1. tetragonal calcium iridium oxide (Ca2Ir2O5) in P4/mmm, in the Sr2Ir2O5 lattice: PBEsol DOS within ~0.2 eV of EF 0.913 states/eV per atom
2. hexagonal zirconium nitride (Zr3N) in P6_322: PBEsol DOS within ~0.2 eV of EF 0.693 states/eV per atom
3. CoZrH3 in Cmcm, no spin: LDA DOS within ~0.2 eV of EF 0.504 states/eV per atom
4. trigonal Ti2VCu3 intermetallic in P3m1, P = 4 GPa: LDA DOS within ~0.2 eV of EF 0.846 states/eV per atom
5. B2 ScCu in Pm-3m: optB86b-vdW DOS within ~0.2 eV of EF 0.692 states/eV per atom, average Fermi velocity 4.739 10⁵ m/s
6. Ga4N in Pm-3m, on the lattice of Ni4N: PBE DOS within ~0.2 eV of EF 0.308 states/eV per atom
7. tetragonal strontium zirconium niobium oxide (Sr2ZrNbO6) in I4/m: LDA DOS within ~0.2 eV of EF 0.222 states/eV per atom
8. rhombohedral bismuth ruthenium oxide (BiRuO3) in R3c: r²SCAN DOS within ~0.2 eV of EF 0.616 states/eV per atom
9. EuO in Fm-3m: PBE (remark: doubtful) DOS within ~0.2 eV of EF 0.722 states/eV per atom, spin polarization near the Fermi level 83.64 %
10. tetragonal chromium titanium hafnium nitride (CrTiHfN3) in I4mm: PBEsol DOS within ~0.2 eV of EF 0.356 states/eV per atom, spin polarization near the Fermi level -9.47 %, largest local magnetic moment (spin contribution) 2.216 μ_B
11. orthorhombic TiMo intermetallic in Cmmm, ε_biax = +1% in the (001) plane, all other strains zero: PBE DOS within ~0.2 eV of EF 1.216 states/eV per atom, average Fermi velocity 4.357 10⁵ m/s, strain energy per atom 3.106 meV/atom, average in-plane stress (tensile positive) 3.715 GPa
12. LiPbAs in P42/mmc: LDA DOS within ~0.2 eV of EF 0.227 states/eV per atom
13. cubic barium osmium cadmium carbide (Ba2OsCdC6) in Fm-3m: r²SCAN DOS within ~0.2 eV of EF 0.542 states/eV per atom
14. tetragonal manganese ruthenium indium carbide (Mn3Ru3In2C2) in P4mm: r²SCAN DOS within ~0.2 eV of EF 0.470 states/eV per atom, spin polarization near the Fermi level -25.35 %, largest local magnetic moment (spin contribution) 3.260 μ_B
15. NaCl-type AlSb: PBE DOS within ~0.2 eV of EF 0.588 states/eV per atom, average Fermi velocity 8.799 10⁵ m/s
16. monoclinic PtCu5 intermetallic in P2/m, in the PtNi5 lattice: LDA (VWN) DOS within ~0.2 eV of EF 0.334 states/eV per atom
17. hexagonal tantalum molybdenum selenide (TaMoSe4) in P-6m2: LDA+SOC DOS within ~0.2 eV of EF 0.409 states/eV per atom
18. VZr2TaSi4 in Pmm2: MS2 DOS within ~0.2 eV of EF 0.607 states/eV per atom
19. C40 VSi2 in P6_422, uniaxial strain ε = -1.5% along [11-20]: rev-vdW-DF2 DOS within ~0.2 eV of EF 0.587 states/eV per atom
20. monoclinic Ge1 Ir1 Ni1 Si1 in Pm: r2SCAN+rVV10 DOS within ~0.2 eV of EF 0.158 states/eV per atom
21. HfTiSe2Te2, sheet, on the lattice of HfZrSe2Te2: r²SCAN (remark: doubtful) DOS within ~0.2 eV of EF 0.161 states/eV per atom
22. monoclinic C1 Ge1 Si6 in Cm: GFN1-xTB (tight binding) DOS within ~0.2 eV of EF 0.050 states/eV per atom
23. CaS3 in Pmm2, at 2 GPa: PBE (remark: doubtful) DOS within ~0.2 eV of EF 0.162 states/eV per atom
24. Cr3Se4, sheet, +2% uniaxial strain along a shortest lattice vector: PW91 DOS within ~0.2 eV of EF 0.467 states/eV per atom, spin polarization near the Fermi level 96.38 %, largest local magnetic moment (spin contribution) 3.346 μ_B